{"formula": "HfO₂(1̄11) (monoclinic, hydroxylated, 2.3 terminal OH nm⁻² + 2.3 bridging OH nm⁻²)", "case": "surface Hf atom (bonded to 6 O, and to Cl of the adsorbate; 1.8 Å below the adsorbate-free surface's top heavy atom; one of 2 alike) beside intact adsorbed GaCl3, coverage 0.76 per nm²", "xc": "r²SCAN ΔSCF on r²SCAN+rVV10 geometries", "remark": "its lab check passed, but had no case like this; less sure for a transition metal in a compound", "Hf 4f7/2 CLS relative to the substrate component [eV]": 0.09, "initial-state contribution to the Hf 4f7/2 core-level shift relative to the substrate peak [eV]": 0.06, "Hf 4f7/2 core-level shift from the substrate line (final-state part only) [eV]": 0.03}
{"formula": "interstitial hydrogen near the interfaces of a ZrO₂/SiO₂ bilayer dielectric on Si(001)", "case": "0.4 Å into the amorphous ZrO2 from interface 2, the first interface of SiO2 with ZrO2, bonded to 1 O at charge +1, bonded to 2 Zr at charge -1", "xc": "HSE06", "remark": "one site in one model; the H stays a proton, with its electrons on the stack's own atoms; this method missed its lab check", "one third of the trace of the 91Zr hyperfine tensor A, atom with the most spin, charge state 0 [MHz]": -93.5}
{"formula": "4H-SiC", "sg": "P63mc", "case": "P on C's site next to vanadium (V, which isn't a vacancy) on Si's site, 4H polytype, charge +2, C3v symmetry", "xc": "HSE06 at r²SCAN's lattice", "average distance between the defect P atom and 3 neighboring Si atoms [Å]": 2.180}
{"formula": "zinc-blende CdTe", "sg": "F-43m", "case": "interstitial Ru, with the pure elements as reservoirs", "xc": "rev-vdW-DF2 with HSE06 band edges", "remark": "a lower state may be missing; not checked against measurements", "formation energy for EF in the middle of the band gap [eV]": 3.58, "stable charge state q at midgap EF [e]": 1}
{"formula": "Mg_4 cluster on the clean W-terminated WC(0001) surface", "case": "unreacted with the surface", "xc": "RPBE", "remark": "the same calculation in r2SCAN+rVV10 missed its lab check", "flat-lying to heaped or upright conversion energy [eV]": 0.87}
{"formula": "TaC", "sg": "Fm3̄m", "case": "isolated [110] nanowire with a diameter of 0.79 nm, made, 14 atoms per repeat, as Ta7C7", "xc": "PBEsol on rescaled r²SCAN geometries", "remark": "functionals differ widely on its moments", "DOS at EF [states/(eV atom)]": 0.848}
{"formula": "water-phase oxidation of Si-Si in the silicon model cluster SiH₂F-SiH₃ by H₂O₂ with the F⁻ anion", "case": "3 further explicit waters, etchant at 1 mol/L, its parts already together, multistep oxidation", "xc": "PBE0-D3(BJ)/SMD//B3LYP-D4", "remark": "this method missed its lab check", "Gibbs free energy of the reactant complex relative to the separated reactants at 25 °C [kJ/mol]": 14.3, "free energy of the adduct intermediate relative to the isolated reactants at 25 °C [kJ/mol]": 14.0, "G_rel of TS2 (Si–O formation, Si–Si and O–O scission, 2 × H transfer, 25 °C, zero at isolated reactants) [kJ/mol]": 40.1, "Gibbs free energy of the product complex relative to the separated reactants at 25 °C [kJ/mol]": -517.2}
{"formula": "aqueous reaction HOCl + H16O2Si10 (SMILES O[Si]1(O)[SiH]2[SiH2][SiH]3[SiH2][SiH]([SiH2]2)[SiH2][SiH]1[SiH2]3) → HCl + H16O3Si10 (SMILES O[Si]1(O)O[SiH]2[SiH2][SiH]3[SiH2][SiH]([SiH2]2)[SiH2][SiH]1[SiH2]3)", "case": "undissociated molecules at 1 mol/L in pure water, no explicit solvent", "xc": "LC-ωPBE-D3(BJ)/SMD//B3LYP-D4", "remark": "checked against only a few measurements", "G(products) − G(reactants) at 25 °C [kJ/mol]": -423.5}